compound; space group; theory; result
Ta3Se3S; Cm; DFT-PBE; "mean nearest-neighbour (NN) distance of sulfur for a coordination number of 4 2.609 Å; mean nearest-neighbour (NN) distance of selenium for a coordination number of 4 2.626 Å"
Cd2 Mg2 S1 Se3; Cm, no. 8; DFT-PBEsol; "mean nearest-neighbour (NN) distance of sulfur for a coordination number of 4 2.522 Å; mean nearest-neighbour (NN) distance of selenium for a coordination number of 4 2.591 Å"
Cd6 S1 Se1 Te4; Cm, no. 8; DFT-r2SCAN; "mean nearest-neighbour (NN) distance of sulfur for a coordination number of 4 2.608 Å; mean nearest-neighbour (NN) distance of selenium for a coordination number of 4 2.696 Å"
Ge1 S1 Sc2 Te3; Imm2, no. 44; DFT (LDA); mean nearest-neighbour (NN) distance of sulfur for a coordination number of 4 2.726 Å